Calculated properties

Compound; Symmetry; Case; Functional; Remark; Result
InGaAlN₃ (indium gallium aluminum nitride); P2₁; (001) facet, 9.8 Å thick layer; PBE0@PBE; -; IP 7.35 eV
ordered MoS₀.₅Te₁.₅; P3m1; neutral S vacancy, supercell size: 24 atoms, reference: pure elements; MACE-MPA-0 (machine-learned potential); doubtful: it includes the strain energy of another functional's geometry; E_f 2.86 eV